1. BiSbTe₃, neutral Bi on the Te site (next to 2 Bi and 1 Sb) in a sheet, 20 atoms per supercell, pure elements as reference: PBE+D3(BJ) (remark: doubtful: it includes the strain energy of another functional's geometry) formation energy 1.1 eV
2. TlYS₂ (R3̄m), neutral S-site vacancy, 28 atoms per supercell, pure elements as reference: PET-MAD-S 1.6 (machine-learned potential) formation energy 4.7 eV
3. Ga₂SeS, neutral S on the Se site in a sheet, 36 atoms per supercell, pure elements as reference: r2SCAN+D3(BJ) (remark: doubtful: it includes the strain energy of another functional's geometry) formation energy -0.4 eV
4. MgZn₄O₅ (Cm), neutral O-site vacancy (site 2 of 5), 30 atoms per supercell, pure elements as reference: DFT-PBEsol formation energy 4.2 eV
5. Ge₂SSe, neutral Ge on the Se site in a sheet, 32 atoms per supercell, pure elements as reference: DFT-PBE (remark: doubtful: it includes the strain energy of another functional's geometry) formation energy 1.9 eV
6. theta-Al₂O₃, neutral F at an interstitial site, 30-atom supercell, Al-rich conditions: SevenNet-0 (machine-learned potential) formation energy 0.4 eV
7. CoNiSi₄ (Pmmn), neutral Ni-site vacancy, 24 atoms per supercell, pure elements as reference: PET-OMat-S (machine-learned potential) formation energy 2.3 eV
8. ScSbSeTe₂ (R3m), neutral interstitial Te, 35 atoms per supercell, pure elements as reference: PBE+D3(BJ) formation energy 2.3 eV